Simulation summary

## Ba5Ag2Ga [#140]
r2SCAN results
states at the Fermi level: 0.77 per eV per atom

## Pd5Zn2Al [#55]
r2SCAN results
states at the Fermi level: 0.25 per eV per atom

## Sc5Si6 [#65]
r2SCAN results
states at the Fermi level: 0.37 per eV per atom

## Ru2GaGe [#123]
r2SCAN results
states at the Fermi level: 0.51 per eV per atom

## Rh2PdPt3 [P4/mmm]
r2SCAN results
states at the Fermi level: 1.40 per eV per atom

## TaNi4Ag [#216]
r2SCAN results
states at the Fermi level: 0.64 per eV per atom

## Sr3Pd2Zn [#62]
r2SCAN results
states at the Fermi level: 0.51 per eV per atom

## Co2NiCuN [P4/mmm]
r2SCAN results
states at the Fermi level: 0.63 per eV per atom